DFT results

Q: What does r2SCAN give for AuIn₄AlTe₈ in P-42m, No. 111 (remark: doubtful)?
A: The hole effective mass (harmonic mean over directions) is 0.738 m_0.

Q: What does LMBJ give for InGaAlP₃ in Imm2, No. 44?
A: The hole effective mass (harmonic mean over directions) is 0.335 m_0.

Q: What does PBEsol give for Li₅InO₄ in P2/m, No. 10 (remark: doubtful)?
A: The hole effective mass (harmonic mean over directions) is 1.802 m_0.

Task: estimate the BEEF-vdW result for GaAl₂As₂Sb in Imm2, No. 44 (remark: doubtful).
Answer: hole effective mass (harmonic mean over directions) 0.153 m_0

Task: estimate the mBEEF result for YTl₂InCl₆ in R3, No. 146.
Answer: hole effective mass (harmonic mean over directions) 1.200 m_0

Q: What does r2SCAN+D3(BJ)-ATM give for NaLiTiTeO₆ in R3, No. 146?
A: The hole effective mass (harmonic mean over directions) is 3.701 m_0, the highest Γ-point phonon frequency of the simulation cell is 715.3 cm⁻¹ and the Na₂TiTeO₆–Li₂TiTeO₆ mixing energy (R3 endmembers as reference) is 5.419 meV/atom.

Q: What does LDA give for In₂PbGeI₄Br₂ in Cm, No. 8?
A: The hole effective mass (harmonic mean over directions) is 0.553 m_0 and the InGeI₂Br–InPbI₂Br mixing energy (Cm endmembers as reference) is 5.587 meV/atom.

Q: What does WC give for Au₃NbSe₃Te in R3m, No. 160?
A: The hole effective mass (harmonic mean over directions) is 0.434 m_0.

Task: estimate the MS-PBEl result for KCaI₃ in R-3, No. 148 (remark: doubtful).
Answer: hole effective mass (harmonic mean over directions) 1.535 m_0

Q: What does r2SCAN give for TlNaCu₂Se₂ in P-3m1, No. 164?
A: The hole effective mass (harmonic mean over directions) is 0.475 m_0.

Task: estimate the r2SCAN result for RaSr2Se3 in P-3m1.
Answer: hole effective mass (harmonic mean over directions) 0.560 m_0

Task: estimate the r2SCAN result for Au₂SnS₂Se in Cmc2₁, No. 36.
Answer: hole effective mass (harmonic mean over directions) 1.079 m_0

Q: What does r2SCAN give for AgCr₂BiCl₈ in I422, No. 97 (remark: not the ground state; doubtful)?
A: The hole effective mass (harmonic mean over directions) is 4.156 m_0.

Q: What does r2SCAN give for MgYNO in Pmc2₁, No. 26 (remark: doubtful)?
A: The hole effective mass (harmonic mean over directions) is 0.567 m_0.

Q: What does r2SCAN give for MgZn₂SSe₂ in Cmc2₁, No. 36?
A: The hole effective mass (harmonic mean over directions) is 0.467 m_0.

Q: What does LDA give for Li2Ba2PAs in P-6m2?
A: The hole effective mass (harmonic mean over directions) is 0.190 m_0, the polycrystalline shear modulus in the Voigt-Reuss-Hill approximation is 31.74 GPa, the VRH Young's modulus is 76.86 GPa, the elastic stiffness coefficient c11 is 90.27 GPa and the elastic stiffness coefficient c12 is 20.15 GPa.

Task: estimate the PBEsol result for K₂Mg₂PSb in P4mm, No. 99 (remark: doubtful).
Answer: hole effective mass (harmonic mean over directions) 0.555 m_0

Task: estimate the r2SCAN result for InAl₄N₅ in R-3m, No. 166.
Answer: hole effective mass (harmonic mean over directions) 0.828 m_0

Q: What does OFR2 give for BaMgLa₂O₅ in Immm, No. 71?
A: The hole effective mass (harmonic mean over directions) is 2.018 m_0.

Q: What does r2SCAN+SOC give for BaRa3F8 in Pm-3m?
A: The hole effective mass (harmonic mean over directions) is 3.399 m_0 and the RaF₂–BaF₂ mixing energy (Fm-3m endmembers as reference) is 2.251 meV/atom.

Task: estimate the PBEsol result for Cd3Zn2SeTe4 in R3m.
Answer: hole effective mass (harmonic mean over directions) 0.154 m_0, polycrystalline shear modulus in the Voigt-Reuss-Hill approximation 17.50 GPa, VRH Young's modulus 46.60 GPa, elastic stiffness coefficient c11 72.55 GPa and elastic stiffness coefficient c12 33.26 GPa

Task: estimate the BEEF-vdW result for NaAcSeTe in R3m, No. 160.
Answer: hole effective mass (harmonic mean over directions) 0.696 m_0

Task: estimate the PBEsol result for Mg₂CuGaSe₄ in I-42m, No. 121.
Answer: hole effective mass (harmonic mean over directions) 0.424 m_0, polycrystalline shear modulus in the Voigt-Reuss-Hill approximation 19.79 GPa, VRH Young's modulus 53.25 GPa, elastic stiffness coefficient c11 72.10 GPa and elastic stiffness coefficient c12 50.07 GPa

Task: estimate the optB88-vdW result for SrMg₂BiSb in Cmcm, No. 63 (remark: doubtful).
Answer: hole effective mass (harmonic mean over directions) 0.295 m_0

Task: estimate the SCAN+rVV10 result for Cs₂AcLaS₃O in Pm, No. 6 (remark: doubtful).
Answer: hole effective mass (harmonic mean over directions) 1.109 m_0

Q: What does rMS-RPBEl give for Cs₄H₄TeSSe₂ in Cm, No. 8 (remark: doubtful: it relaxed to a cell whose proportions differ from the given one's by over 8%)?
A: The hole effective mass (harmonic mean over directions) is 1.569 m_0 and the Cs₂H₂SSe–Cs₂H₂TeSe mixing energy (P1 endmembers as reference) is 0.344 meV/atom.

Task: estimate the r2SCAN+rVV10 result for Pb₆HgS₆Se in R3m, No. 160.
Answer: hole effective mass (harmonic mean over directions) 0.646 m_0

Q: What does PBEsol give for Cs₂KMoBr₄F₂ in I4/mmm, No. 139 (remark: doubtful)?
A: The hole effective mass (harmonic mean over directions) is 3.829 m_0.

Task: estimate the PBEsol result for NaCuAsO₄ in I-4, No. 82 (remark: doubtful).
Answer: hole effective mass (harmonic mean over directions) 3.214 m_0

Q: What does r2SCAN give for RbLi2VO4 in I-42m?
A: The hole effective mass (harmonic mean over directions) is 2.067 m_0.

Task: estimate the r2SCAN+D3(BJ)-ATM result for Mg₂ZnCd₂O₅ in Imm2, No. 44.
Answer: hole effective mass (harmonic mean over directions) 1.268 m_0

Q: What does r2SCAN give for CsRb₃Tl₂Ag₂Te₄ in Pm, No. 6?
A: The hole effective mass (harmonic mean over directions) is 0.986 m_0.